Q: What does r2SCAN on r2SCAN+rVV10 geometries give for a surface Sn atom (bonded to 5 O, and to Cl of the adsorbate; 1.3 Å below the adsorbate-free surface's top heavy atom) beside reacted SiMe3Cl (split into C3H9Si (on O) and Cl (on Sn)) on SnO2(110) (rutile, clean surface) (surface coverage 0.78 nm⁻²) (remark: other products may be lower)?
A: The Bader effective charge of tin in the ground state is 2.47 e.